Simulation summary

r²SCAN run on monoclinic AuAg3Ca2Ge2S4Se4 in P2 (remark: doubtful: the cell and its end members may not have kept one structure) finished: formation energy referenced to the C2 phases of CaAu2GeS2Se2 and CaAg2GeS2Se2 = 6.647 meV/atom